Simulation summary

CoPd2 (I4/mmm) | DFT-r2SCAN | V/N 13.8 Å³ per atom
Mn2Sc3AlO8 (P21/m) | r²SCAN+U | bulk elastic modulus 132 GPa
MgZr2O5 (Cmcm), neutral O vacancy, O-rich | DFT-r2SCAN | E$_f$ 6.72 eV
Nb$_4$Ti$_4$Ba$_6$O$_{19}$ (Cm, #8), (001) face | DFT-r2SCAN | surface energy γ 0.46 J m-2
TiSn6O8 (F-43m) | DFT-HSE06 | calculated band gap 2.57 eV
Hg$_2$Ag$_2$SiSe$_3$S$_2$ (C2, #5) | DFT-r2SCAN | ΔE vs. competing phases 40 meV atom⁻¹
Gd$_3$SiO$_5$N (Cmc2$_1$, #36), (201) face | DFT-r2SCAN (remark: may be polar) | surface energy γ 1.46 J m-2
beta-InSe | rev-vdW-DF2 | mass density 5.36 g/cm3 | ΔE vs. competing phases -18 meV atom⁻¹ [experiment: density = 5.55 g/cm³ (hexagonal)]
Ni$_{13}$Ca$_3$Sr (R3m, #160) | DFT-r2SCAN | V/N 14.8 Å³ per atom
Rh$_2$Te$_3$O$_9$ (Pnma, #62) | DFT-r2SCAN | magnetic moment per atom 0.00 μ_B/atom
corundum-type V$_2$O$_3$ (R-3c, #167) | r²SCAN+rVV10 | E$_f$ -2.70 eV atom⁻¹ [experiment: formation enthalpy = -1239 kJ/mol (298 K)]
TcSnTi$_2$Zr$_4$Se$_{16}$ (C2/m, #12) | r²SCAN+rVV10 | E$_f$ -1.17 eV atom⁻¹
BeHg$_2$Br$_2$Cl$_2$ (C2, #5) | r²SCAN+rVV10 | E$_f$ -0.94 eV atom⁻¹
wurtzite-kesterite SnZnAg$_2$S$_4$, (010) face | the study of adsorption in HSE06+D4 (starting from r²SCAN+rVV10's structures) | adsorption energy ΔE_O calculated with HSE06+D4 2.37 eV | adsorption energy ΔE_S calculated with HSE06+D4 0.85 eV | oxygen adsorption energy minus sulfur adsorption energy using HSE06 with the D4 dispersion correction 1.52 eV
Ti$_{13}$Se$_{10}$S$_{16}$ (P-3m1, #164) | r²SCAN+rVV10 | bulk elastic modulus 40 GPa
Li$_2$SiTeSe$_2$ (Cmc2$_1$, #36) | derived from HSE06, and from the study of doping limits (r²SCAN+rVV10, against HSE06's band edges) | doping-limit window width 1.53 eV